First-principles data

According to r2SCAN, a (100)-oriented tetragonal ZrPd2Cu surface (I4/mmm) (7.9 Å film) has a work function of 4.17 eV. According to optB88-vdW, a thin (10-10)-oriented layer of Ti3Nb3GeSi2 (about 12 Å thick (on the ordered crystal's own axes)) has a work function of 4.41 eV. At the PBEsol level, a (001)-oriented orthorhombic Fe5Co6Al surface (Immm) (17.9 Å film) shows a work function of 5.08 eV. At the HSE06 level, a thin (110)-oriented layer of Au2Al (about 10 Å thick, with Ag for the outermost Au) shows a work function of 4.35 eV. According to HISS, the (010) surface of MoSi3C4 (Cm) (7.7 Å film) has a work function of 4.64 eV. According to LDA, the (010) surface of Mn2B (Fddd) (3.5 Å film) has a work function of 3.91 eV. At the rVV10 level, the (0001) surface of Ti3Mo2 (R-3m) (18.3 Å film) shows a work function of 3.94 eV. According to HSE06, a (110)-oriented orthorhombic CaAuZn3 surface (Cmcm) (15.3 Å film) has a work function of 3.78 eV. According to HSE06, a Cl_Se center (next to 2 Mo and 1 Sn) in a sheet of SnMoSe4 (1 in 24) (remark: doubtful) has a work function of 5.71 eV. At the r2SCAN level, a (001) film of CoPt (about 7 Å thick) shows a work function of 5.30 eV. At the HSE06 level, a (11-20)-oriented rhombohedral BaSrZnAl surface (R3m) (4.5 Å film) shows a work function of 2.57 eV. At the HSE06 level, the (110) surface of TiIrCoAl (P4mm) (4.3 Å film) shows a work function of 4.70 eV. At the PBEsol level, a (11-20)-oriented trigonal Au3Ag3In2 surface (P3m1) (7.4 Å film) shows a work function of 4.36 eV. At the BLYP level, a (110)-oriented tetragonal CrRh4 surface (I4/m) (12.6 Å film) shows a work function of 4.04 eV. According to PBEsol, a (10-10)-oriented trigonal Mo2PtC surface (P-3m1) (7.5 Å film) has a work function of 4.35 eV. According to r2SCAN, a (110)-oriented cubic AgInSn surface (F-43m) (4.7 Å film) has a work function of 4.30 eV. At the r2SCAN level, a (101)-oriented tetragonal ScTi2Ga4 surface (I4/mmm) (4.2 Å film) shows a work function of 4.40 eV. According to PBEsol, the (100) surface of LaInO (P4/nmm) (4.0 Å film) (remark: doubtful) has a work function of 2.87 eV. According to LDA, a (001)-oriented tetragonal MnGaSn surface (I4/mmm) (18.3 Å film) has a work function of 4.83 eV. According to HSE06, a (110)-oriented orthorhombic Sc3CP surface (Cmcm) (6.6 Å film) has a work function of 3.45 eV. According to HSE06, a thin (10-10)-oriented layer of Y6GaAs2 (about 14 Å thick (on the ordered crystal's own axes), with Lu for the outermost Y) has a work function of 2.95 eV. According to r2SCAN, a (100)-oriented orthorhombic MoPt2 surface (Immm) (5.5 Å film) has a work function of 5.05 eV. According to HSE06, a (11-20)-oriented hexagonal ordered Hf0.5Zr0.5B2 surface (P6/mmm) (4.7 Å film) has a work function of 4.06 eV. At the r2SCAN level, the (101) surface of Ba5Mg4In4 (C2/m) (14.1 Å film) shows a work function of 2.48 eV. According to HSE06, a (110)-oriented cubic Mn2ZnGa surface (Fm-3m) (6.2 Å film) has a work function of 4.30 eV. According to r2SCAN, a (110)-oriented tetragonal Fe5CoNi4 surface (P4/mmm) (7.0 Å film) has a work function of 4.54 eV. At the SG4 level, a (110)-oriented tetragonal CaMg2Y3 surface (P4/mmm) (10.6 Å film) shows a work function of 3.19 eV. According to PBEsol, the (100) surface of Ba2Mg6In (C2/m) (10.6 Å film) has a work function of 2.82 eV. According to PBEsol, a (010) film of FePd5 (about 11 Å thick, with Cu for the outermost Pd) has a work function of 4.38 eV. At the PBEsol level, a (110)-oriented tetragonal RhCo2Ni surface (P4mm) (5.4 Å film) shows a work function of 4.91 eV. At the r2SCAN+SOC level, a (100)-oriented tetragonal PdCu3 surface (I4/mmm) (3.7 Å film) (remark: doubtful: the k-mesh, or the interpolation on it, may be too coarse) shows a work function of 4.89 eV. According to r2SCAN, the (010) surface of Fe5Zn (Cmmm) (17.8 Å film) has a work function of 4.76 eV.